Bi₂SF₄ (space group P4₂/mnm, tetragonal)
functional: r2SCAN shifted to the HSE06 gap with spin–orbit coupling
calculated absorption onset energy minus bandgap: 0.15 eV
direct absorption edge (α = 10 μm⁻¹): 2.28 eV
direct optical absorption coefficient α at λ = 589 nm: 4.0 per μm
photovoltaic efficiency limit of a 0.5 μm film from direct optical transitions: 26.3 %

Ag₂ZrTe₃ (space group C2/m, monoclinic)
functional: r2SCAN+rVV10 shifted to the HSE06 gap
calculated absorption onset energy minus bandgap: 0.22 eV
direct absorption edge (α = 10 μm⁻¹): 1.50 eV
direct optical absorption coefficient α at λ = 589 nm: 24 per μm
photovoltaic efficiency limit of a 0.5 μm film from direct optical transitions: 24.1 %

Rb6HgS4 (space group P63mc)
functional: r2SCAN+rVV10 shifted to the HSE06 gap
calculated absorption onset energy minus bandgap: 0.06 eV
direct absorption edge (α = 10 μm⁻¹): 3.27 eV
direct optical absorption coefficient α at λ = 589 nm: 0.00 per μm
photovoltaic efficiency limit of a 0.5 μm film from direct optical transitions: 10.5 %

Bi₃ScS₆ (space group P2₁/m, monoclinic)
functional: r2SCAN shifted to the HSE06 gap with spin–orbit coupling
calculated absorption onset energy minus bandgap: 0.29 eV
direct absorption edge (α = 10 μm⁻¹): 2.00 eV
direct optical absorption coefficient α at λ = 589 nm: 14 per μm
photovoltaic efficiency limit of a 0.5 μm film from direct optical transitions: 24.4 %

Ag2Sn3Te4 (space group C2/m)
functional: r2SCAN+rVV10 shifted to the HSE06 gap
calculated absorption onset energy minus bandgap: 0.49 eV
direct absorption edge (α = 10 μm⁻¹): 1.21 eV
direct optical absorption coefficient α at λ = 589 nm: 78 per μm
photovoltaic efficiency limit of a 0.5 μm film from direct optical transitions: 7.4 %

HgInUBr₆ (space group P3̄1c, trigonal)
functional: r2SCAN+U shifted to the HSE06 gap
calculated absorption onset energy minus bandgap: 0.04 eV
direct absorption edge (α = 10 μm⁻¹): 1.50 eV
direct optical absorption coefficient α at λ = 589 nm: 23 per μm
photovoltaic efficiency limit of a 0.5 μm film from direct optical transitions: 26.8 %

Ag2AlBO4 (space group I-4)
functional: r2SCAN shifted to the HSE06 gap
calculated absorption onset energy minus bandgap: 0.58 eV
direct absorption edge (α = 10 μm⁻¹): 4.96 eV
direct optical absorption coefficient α at λ = 589 nm: 0.00 per μm
photovoltaic efficiency limit of a 0.5 μm film from direct optical transitions: 3.6 %

SrHgCl₆ (space group P1̄, triclinic)
functional: r2SCAN+rVV10 shifted to the HSE06 gap
calculated absorption onset energy minus bandgap: 0.07 eV
direct absorption edge (α = 10 μm⁻¹): 3.32 eV
direct optical absorption coefficient α at λ = 589 nm: 0.00 per μm
photovoltaic efficiency limit of a 0.5 μm film from direct optical transitions: 2.6 %